Formula	Space group	Case	Functional	Remark	Result
amorphous In-Ga oxide (In:Ga = 3:1)	-	O atom (bonded to 2 In and 1 Ga; 3.90 Å from the defect) at interstitial H (charge -1; as a hydroxyl; nearest metals In at 2.3 Å, In at 2.4 Å, In at 2.7 Å, In at 2.9 Å and In at 2.9 Å)	r2SCAN	such values missed their lab check; a learned potential made the glass; metals trap two of the electrons, and in HSE06 such forms are almost never as stable as charge +1	C_Q (e²qQ/h) of ¹⁷O 4.53 MHz; η_Q 0.83
Cl adsorbed on clean Ta(110), coverage 6.5 nm⁻²	-	removal of one surface atom as Ta(g), 0.92 nm² cell	RPBE//r2SCAN+rVV10	not checked against measurements; an upper bound	energy cost of removal at the easiest site found, with any ligands abstracted from the surface 8.28 eV
α-cristobalite SiO2(101) with 4.9 single silanols per nm²	-	band of the O-H stretch of weakly hydrogen-bonded OH bonded to Si (the higher in wavenumber of 2 such; 2 modes per cell) at the reacting site before the step Zr-O-H* + HfCl4 → Zr-O-HfCl3* + HCl (earlier: ZrCl4 binds at O-H and loses Cl as HCl, then H2O replaces the grafted group's Cl with OH, releasing HCl (three times)), 1.6 nm² cell	r2SCAN+rVV10	-	average length of the stretching bonds 0.965 angstrom; Cartesian spring constant between the bonded atoms along the internuclear axis 48.7 eV/Å²; H···O H-bond distance 2.52 angstrom
antipolar o-ZrO2 (Pbca) with 6.25% K cation substitution compensated by 4.69% vacancies on the O sublattice	-	stress-free, one quasi-random Zr30K2O61 cell	HSE06 on r2SCAN+rVV10 geometries	not checked against measurements; a more distorted form of the stress-free polar phase is lower	offset of the highest occupied level from that of the polar Pca2_1 phase, aligned at the anions -0.08 eV; ΔE_CBM vs polar Pca21 phase (anion alignment) 0.06 eV
surface reaction HCHO_ads → CH2_ads + O_ads on Rh(111) with 3.0 × 10¹⁴ cm⁻² of preadsorbed CH2CHCH2	-	1.01 nm² cell	r2SCAN+rVV10//rev-vdW-DF2	the same calculation in rev-vdW-DF2 missed its lab check on clean surfaces' barriers; the slab's lower magnetic state isn't used	barrier height from the adsorbed reactant to the transition state 1.16 eV; E_a,rev (from separately adsorbed products) 1.47 eV; difference in gas-referenced transition-state energy between the covered and clean surfaces (covered − clean) 0.02 eV
penetration of atomic oxygen into the silicon-terminated (021) surface of ZrSi2	-	axes c < a < b, the most weakly bound atom of an adsorbed layer of 9.8 O atoms/nm² (6 per cell), with the others left on the surface, from its most stable site up to 2.58 Å deep to that 2.58 to 5.16 Å deep	BEEF-vdW on rescaled rev-vdW-DF2 geometries	not checked against measurements; metastable, as a structure with a displaced host atom lies lower	effective barrier for the overall process, ZPE not included 2.59 eV
product complex of the gas-phase silylation Ti(N(CH3)2)2Cl2 + Si2H6 → Ti(N(CH3)2)(SiH3)Cl2 + SiH3N(CH3)2	-	singlet	ωB97X-D3(BJ)	-	silicon–nitrogen distance for the bond that the reaction forms 1.78 angstrom; Mayer bond order of the Si–N bond formed in the reaction 0.85
H3PO4-mediated splitting of the Hf–O bond in the Hf(OH)3-OSi(OH)3 cluster model of hafnium silicate in aqueous media	-	3 further explicit waters, etchant at 1 mol/L, a path on which the metal first binds the new group	PBE0-D3(BJ)/SMD//B3LYP-D4	this method missed its lab check; the metal has fewer neighbors than in many solids, so may react far more easily than its film; the metal may hold too few waters; ωB97M-V's barriers on metals are below measured ones; forms with a further bridge, which can be much lower, were left out	largest free energy barrier at 25 °C measured from the reactants or any preceding on- or off-pathway minimum 52.1 kJ/mol; log₁₀(k_TST/s⁻¹) per bond (25 °C, [etchant] = 1 M) 3.7
Al(acac)Cl2* on Al-terminated NiAl(100)	-	acac: acetylacetonate	detailed balance with unit sticking on r2SCAN+rVV10//rev-vdW-DF2	the same calculation in rev-vdW-DF2 missed its lab check on binding energies; an adsorbate has partly split	log10(k_des/s⁻¹) at 200 °C -21.2; log10(k_des/s⁻¹) at 300 °C -14.1; log10(k_des/s⁻¹) at 400 °C -9.1
surface reaction SiH2I2* → SiHI2* + H* on the (110) face of CsCl-type RuSi with mixed Ru–Si termination and 6.2 preadsorbed CO per nm²	-	0.97 nm² cell	optB88-vdW//rev-vdW-DF2	the same calculation in rev-vdW-DF2 missed its lab check on clean surfaces' barriers; the clean surface's value is doubtful	difference in gas-referenced transition-state energy between the covered and clean surfaces (covered − clean) 1.03 eV
reaction of the OH⁻ anion with Al(OH)2(H2O)–PH2 (model compound for AlP) that cleaves the Al–P linkage in water	-	3 further explicit waters, etchant at 1 mol/L, hydrolysis	ωB97M-V/C-PCM//B3LYP-D4	this method missed its lab check; includes the metal's uptake of water; the metal may hold too few waters	reactant-complex free energy at 25 °C, referenced to the free reactants -88.3 kJ/mol; G(TS1) − G(separated reactants) for Al–P scission at 25 °C -52.1 kJ/mol; free energy of intermediate INT relative to the separated reactants, cleaved bond and no new ligand other than water on the metal, 25 °C -78.8 kJ/mol; relative free energy of the product complex (PC) at 25 °C, with the sum of the isolated reactants set to zero -156.6 kJ/mol
monoclinic ZrO2	P2_1/c, no. 14	Nb–Sc complex (Nb_{Zr}–Sc_{Zr}), charge +1, spin 1/2, about C1 symmetry, nucleus: Nb with 7 O at 1.87 to 2.32 Å, part of the defect, 4.27 Å from the atom with the most spin	DD-PBE0 on HSE06 geometries	a lower, rearranged state exists	Voronoi atomic spin population ρ -0.001 electrons
interstitial Ni in amorphous SrTiO3	-	charge +2, mean over cells' lowest sites	r2SCAN	this method missed its lab check; a learned potential made the glass	NN distance around Ni 1.92 angstrom
ferroelectric orthorhombic HfO2	-	In incorporated on the Hf sublattice (In_{Hf}), net spin 0 μB at charge -1 and 1 μB at charge -2	r2SCAN	one charge is never the lowest (negative U); one charge would lose its carrier to a band; such values missed their lab check	ΔE_rel at q = -1, initial geometry q = -2 0.77 eV; mean number of phonons emitted (Huang–Rhys factor) on relaxing in charge state -1 from the charge -2 geometry 15; effective vibrational energy ħΩ of the charge -1 state along the -1/-2 configuration coordinate 43 meV; effective vibrational energy ħΩ of the charge -2 state along the -1/-2 configuration coordinate 21 meV; full width at half maximum of the emission band at 0 K for hole capture at charge -2 0.57 eV
first intermediate in the aqueous cleavage of the Si-H bond of Si(OH)3-H by NH2O⁻	-	3 further explicit waters, etchant at 1 mol/L, associative path; at this point: adduct	B3LYP-D4/C-PCM	-	Si–H distance to the leaving group 1.492 angstrom
single Cl atom adsorbed on free-standing monolayer 2H-WSe2 under −2% biaxial strain	-	-	dielectric-dependent range-separated hybrid r2SCAN	a charge is only barely stable	q at E_F = E_VBM + E_g/2 -1 e; upper end of the range of stable charges 1 e; lowest thermodynamically stable charge state -1 e
bare monoclinic WO3(001) substrate	-	ordered monolayer of the carboxylic acid C12H22O2 (R-COOH → RCOO* + H*, R = undec-10-enyl, H* on a surface anion)	r2SCAN+rVV10 on rev-vdW-DF2 geometries	not checked against measurements; a small difference, which magnifies errors; at one density or more, protons moved, so the layer isn't quite the equation's product	grafting energy per additional molecule between grafting densities of 1.84 and 3.69 nm⁻² (negative = favourable) -2.2 eV
hydroxylated (0001) slab of hexagonal La2O3 (OH coverage: 10.0 nm⁻²)	-	surface O atom (bonded to O and 5 La; 3.5 Å below the adsorbate-free surface's top heavy atom) beside reacted XeF2 (split into Xe (with no bond to the surface) and 2 × F (on La)), coverage 0.83 per nm²	r2SCAN ΔSCF on r2SCAN+rVV10 geometries	its lab check passed, but had no case like this; one of several forms of this termination; the surface is metastable, as it has a lower form; the substrate's O line converged slowly; other products may be lower	initial-state O 1s chemical shift referenced to the substrate signal 2.65 eV
RuAl	Pm-3m, no. 221	Nb diffusion by exchange with a vacancy, on Al's site, paired with a vacancy of Al	r2SCAN	-	Bader atomic charge of niobium in the transition-state configuration 1.29 e; magnetic moment of Nb at the transition state 0 Bohr magnetons; transition-state relaxation volume 4.5 Å3; nearest niobium-ruthenium distance at the transition state 2.39 angstrom
In-Zn-O in the amorphous phase (In:Zn at. ratio 1:2)	-	O atom (bonded to 1 In and 3 Zn; 1.79 Å from the defect) at an O vacancy (charge +2; the missing O was bonded to 1 In and 3 Zn; nearest metals Zn at 1.6 Å, Zn at 2.2 Å, Zn at 2.2 Å, In at 3.2 Å and In at 3.3 Å)	r2SCAN	not checked against measurements; a learned potential made the glass; includes a lasting rearrangement of the glass; without the cell's charged background, about 0.2 eV higher per unit of positive charge; with the core hole its sign may differ	initial-state O 1s binding energy relative to the average for oxygen in the defect-free film 0.40 eV; initial-state contribution to the O 1s binding energy shift, referenced to the same atom with no defect present 0.44 eV
Si	-	S–S complex (S_{Si}–S_{Si}), net spin 0 μB at charge +2 and 1 μB at charge +1	HSE06	-	(2+/+) charge transition level above the VBM 0.79 eV; (2+/+) charge transition level below the CBM 0.35 eV
anatase TiO2 with 1 Pb for Ti and 2 Ta for Ti in 16 formula units	-	lowest arrangement found, stress-free	HSE06 on r2SCAN+rVV10 geometries	the same calculation in r2SCAN+rVV10 missed its lab check; the rutile cell can't hold a distortion that may lower it; these methods wrongly put other TiO2 phases below rutile	energy relative to rutile -111.2 meV per formula unit
pristine (0001) facet of β-phase Si3N4	-	F atom (bonded to Si of the surface; F-surface Si 1.58 Å) of reacted CF4 (split into CF2 (on N) and 2 × F (on Si)), coverage 0.67 per nm²	PBEsol ΔSCF on r2SCAN+rVV10 geometries	its lab check passed, but had no case like this; the surface is metastable, as it has a lower form; other products may be lower	F 1s BE (vs. E_vac of the adsorbate-free surface, one-point calibration to experiment) 691.07 eV
NiSi2	Fm-3m	Ni-Si divacancy	r2SCAN	not checked against measurements	migration volume -2.2 Å3